formula & symmetry & method & result \\
\hline
rhombohedral BaP$_2$TeS$_8$ & R-3 & r2SCAN shifted to the HSE06 gap & refractive index at long wavelengths 3.08; electronic permittivity 9.47; refractive index at 589 nm 4.47; birefringence at long wavelengths 0.100; birefringence at 589 nm 0.381; onset of direct absorption at 1 per μm 1.98 eV \\
monoclinic TlBa2ReN4 & P21/m & r2SCAN shifted to the HSE06 gap & refractive index at long wavelengths 2.52; electronic permittivity 6.37; refractive index at 589 nm 2.72; birefringence at long wavelengths 0.054; birefringence at 589 nm 0.076; Abbe number 8.9 \\
tetragonal SnSr$_2$O$_4$ & P4$_2$/ncm & r2SCAN shifted to the HSE06 gap & refractive index at long wavelengths 1.86; electronic permittivity 3.44; refractive index at 589 nm 1.89; birefringence at long wavelengths 0.021; birefringence at 589 nm 0.022; Abbe number 40 \\
orthorhombic UPO$_5$H & Cmce & r2SCAN+U shifted to the HSE06 gap & refractive index at long wavelengths 1.77; electronic permittivity 3.14; refractive index at 589 nm 1.80; birefringence at long wavelengths 0.059; birefringence at 589 nm 0.063; Abbe number 40 \\
monoclinic Au$_3$O$_8$C$_2$ & P2$_1$/c & r2SCAN shifted to the HSE06 gap & refractive index at long wavelengths 2.66; electronic permittivity 7.10; birefringence at long wavelengths 0.935; birefringence at 589 nm 1.338; onset of direct absorption at 1 per μm 1.12 eV; calculated onset above band gap 0.04 eV \\
monoclinic C$_5$H$_4$NO$_3$PSn & P2$_1$/c & r2SCAN+rVV10 shifted to the HSE06 gap & refractive index at long wavelengths 1.80; electronic permittivity 3.22; refractive index at 589 nm 1.84; birefringence at long wavelengths 0.201; birefringence at 589 nm 0.219; Abbe number 24 \\
monoclinic RuInSr$_2$O$_6$ & P2$_1$/c & r2SCAN shifted to the HSE06 gap & refractive index at long wavelengths 2.25; electronic permittivity 5.07; refractive index at 589 nm 2.39; birefringence at long wavelengths 0.017; birefringence at 589 nm 0.034; onset of direct absorption at 1 per μm 2.90 eV \\
monoclinic C$_{14}$H$_{10}$O$_6$U & C2/m & r2SCAN+rVV10 shifted to the HSE06 gap & refractive index at long wavelengths 1.82; electronic permittivity 3.30; refractive index at 589 nm 1.87; birefringence at long wavelengths 0.322; birefringence at 589 nm 0.377; Abbe number 20 \\
tetragonal RbTiF4 & P4/mbm & r2SCAN+U shifted to the HSE06 gap & refractive index at long wavelengths 1.49; electronic permittivity 2.21; refractive index at 589 nm 1.50; birefringence at long wavelengths 0.038; birefringence at 589 nm 0.039; Abbe number 67 \\
trigonal Cu$_2$YBa$_2$F$_{11}$ & P3$_2$ & r2SCAN shifted to the HSE06 gap & refractive index at long wavelengths 1.51; electronic permittivity 2.28; refractive index at 589 nm 1.52; birefringence at long wavelengths 0.015; birefringence at 589 nm 0.015; Abbe number 82 \\
rhombohedral IrSF & R3m & r2SCAN+rVV10 shifted to the HSE06 gap & refractive index at long wavelengths 2.76; electronic permittivity 7.63; refractive index at 589 nm 3.01; birefringence at long wavelengths 0.760; birefringence at 589 nm 0.969; onset of direct absorption at 1 per μm 3.31 eV \\
triclinic CsAg$_2$Se$_2$O$_6$ & P-1 & r2SCAN shifted to the HSE06 gap & refractive index at long wavelengths 2.80; electronic permittivity 7.85; refractive index at 589 nm 1.84; birefringence at long wavelengths 2.024; birefringence at 589 nm 0.587; onset of direct absorption at 1 per μm 0.79 eV \\
tetragonal AlBiO$_3$ & P4mm & r2SCAN shifted to the HSE06 gap & refractive index at long wavelengths 2.25; electronic permittivity 5.08; refractive index at 589 nm 2.33; birefringence at long wavelengths 0.168; birefringence at 589 nm 0.202; Abbe number 21 \\
triclinic C$_6$H$_9$O$_9$P$_3$ & P-1 & r2SCAN+rVV10 shifted to the HSE06 gap & refractive index at long wavelengths 1.69; electronic permittivity 2.86; refractive index at 589 nm 1.72; birefringence at long wavelengths 0.198; birefringence at 589 nm 0.224; Abbe number 32 \\
rhombohedral VRb$_3$Te$_3$Se & R3m & r2SCAN+rVV10 shifted to the HSE06 gap & refractive index at long wavelengths 2.42; electronic permittivity 5.84; refractive index at 589 nm 2.80; birefringence at long wavelengths 0.142; birefringence at 589 nm 0.085; onset of direct absorption at 1 per μm 1.52 eV \\
monoclinic SnHgAg$_2$SeS$_3$ & Cm & r2SCAN+rVV10 shifted to the HSE06 gap & refractive index at long wavelengths 2.85; electronic permittivity 8.10; refractive index at 589 nm 2.91; birefringence at long wavelengths 0.057; birefringence at 589 nm 0.214; onset of direct absorption at 1 per μm 0.85 eV \\
Zr(SO4)2 & Pnma & r2SCAN shifted to the HSE06 gap & refractive index at long wavelengths 1.78; electronic permittivity 3.16; refractive index at 589 nm 1.80; birefringence at long wavelengths 0.024; birefringence at 589 nm 0.026; Abbe number 45 \\
rhombohedral U$_3$NaK$_3$S$_8$ & R-3m & r2SCAN+rVV10 shifted to the HSE06 gap & refractive index at long wavelengths 2.26; electronic permittivity 5.12; refractive index at 589 nm 2.58; birefringence at long wavelengths 0.399; birefringence at 589 nm 0.765; onset of direct absorption at 1 per μm 2.48 eV \\
K3NaMg2Sn2 & Pm & r2SCAN shifted to the HSE06 gap & refractive index at long wavelengths 3.59; electronic permittivity 12.9; refractive index at 589 nm 3.13; birefringence at long wavelengths 0.748; birefringence at 589 nm 0.659; onset of direct absorption at 1 per μm 0.66 eV \\
orthorhombic AlNiS$_2$ & I2$_1$2$_1$2$_1$ & r2SCAN shifted to the HSE06 gap & refractive index at long wavelengths 2.92; electronic permittivity 8.51; refractive index at 589 nm 4.94; birefringence at long wavelengths 0.492; birefringence at 589 nm 2.656; onset of direct absorption at 1 per μm 2.05 eV \\
irarsite (IrAsS) & P2$_1$3 & r2SCAN shifted to the HSE06 gap & refractive index at long wavelengths 3.56; electronic permittivity 12.7; refractive index at 589 nm 3.95; onset of direct absorption at 1 per μm 2.90 eV; calculated onset above band gap 0.44 eV; onset of direct absorption at 10 per μm 3.08 eV \\
orthorhombic FeLiSe$_4$O$_{10}$ & Pnc2 & r2SCAN+U shifted to the HSE06 gap & refractive index at long wavelengths 2.03; electronic permittivity 4.13; refractive index at 589 nm 2.11; birefringence at long wavelengths 0.094; birefringence at 589 nm 0.102; Abbe number 17 \\
monoclinic NH$_{11}$F$_8$ & P2$_1$/c & r2SCAN+rVV10 shifted to the HSE06 gap & refractive index at long wavelengths 1.33; electronic permittivity 1.77; refractive index at 589 nm 1.33; birefringence at long wavelengths 0.015; birefringence at 589 nm 0.015; Abbe number 130 \\
C8H15ClN4O3 & P-1 & r2SCAN+rVV10 shifted to the HSE06 gap & refractive index at long wavelengths 1.78; electronic permittivity 3.16; refractive index at 589 nm 1.86; birefringence at long wavelengths 0.480; birefringence at 589 nm 0.613; Abbe number 11 \\
Rb2KCaBr5 & Immm & r2SCAN+rVV10 shifted to the HSE06 gap & refractive index at long wavelengths 1.63; electronic permittivity 2.66; refractive index at 589 nm 1.66; birefringence at long wavelengths 0.013; birefringence at 589 nm 0.015; Abbe number 34 \\
monoclinic CoAgCaF$_6$ & Cc & r2SCAN+U shifted to the HSE06 gap & refractive index at long wavelengths 1.74; electronic permittivity 3.01; refractive index at 589 nm 2.23; birefringence at long wavelengths 0.056; birefringence at 589 nm 0.327; onset of direct absorption at 1 per μm 2.18 eV \\
monoclinic RuBi$_2$CaO$_6$ & C2 & r2SCAN shifted to the HSE06 gap & refractive index at long wavelengths 2.53; electronic permittivity 6.38; refractive index at 589 nm 2.60; birefringence at long wavelengths 0.169; birefringence at 589 nm 0.327; onset of direct absorption at 1 per μm 1.79 eV \\
orthorhombic LiK$_2$CsH$_4$ & Cmcm & r2SCAN shifted to the HSE06 gap & refractive index at long wavelengths 1.63; electronic permittivity 2.67; refractive index at 589 nm 1.68; birefringence at long wavelengths 0.016; birefringence at 589 nm 0.018; Abbe number 19 \\
Rb3LuSi2O7 & P63/mmc & r2SCAN shifted to the HSE06 gap & refractive index at long wavelengths 1.66; electronic permittivity 2.76; refractive index at 589 nm 1.68; birefringence at long wavelengths 0.001; birefringence at 589 nm 0.002; Abbe number 64 \\
cubic Rb2KAsF6 & Fm-3m & r2SCAN shifted to the HSE06 gap & refractive index at long wavelengths 1.54; electronic permittivity 2.36; refractive index at 589 nm 1.56; Abbe number 41; onset of direct absorption at 1 per μm 5.92 eV; calculated onset above band gap 0.01 eV \\
orthorhombic Ba$_3$GeI$_2$ & Fddd & r2SCAN+rVV10 shifted to the HSE06 gap & refractive index at long wavelengths 2.97; electronic permittivity 8.84; refractive index at 589 nm 2.49; birefringence at long wavelengths 0.078; birefringence at 589 nm 0.347; onset of direct absorption at 1 per μm 0.71 eV \\
triclinic Na2CoSi4O10 & P-1 & r2SCAN+U shifted to the HSE06 gap & refractive index at long wavelengths 1.57; electronic permittivity 2.46; refractive index at 589 nm 1.58; birefringence at long wavelengths 0.017; birefringence at 589 nm 0.018; Abbe number 61 \\